Computed values

DFT-r2SCAN run on Nb2TiVO8 (Cm), -2.4% biaxial strain in the (001) plane finished: electronic DOS in a window of about ±0.4 eV centered on the Fermi energy = 0.205 states/eV per atom, spin polarization P close to the Fermi level = 52.48 %, maximum atom-resolved spin moment = 1.315 μ_B